DFT-r2SCAN run on tetragonal Ti4Mn (I4/m, tetragonal) finished: volume per atom = 15.6 Å3/atom
r2SCAN+rVV10 run on cubic Rb2LiScCl6 (Fm-3m, cubic) finished: highest Cl NQR frequency = 5.66 MHz
DFT-r2SCAN run on monoclinic Sr3MoO6 (P21/c, monoclinic) finished: average net Bader charge per Sr atom = 1.61 e, average net Bader charge per Mo atom = 2.89 e, average net Bader charge per O atom = -1.29 e
r2SCAN+U run on triclinic MgSc2MoO6 (P1, triclinic) finished: electron effective mass m* = 6.60 m_e